Calculated properties

Crystal; Space group; System; Theory; Surface energy σ [J/m²]
InHBr; C2/m; (001) surface, 17.9 Å film; DFT (PBEsol); 0.1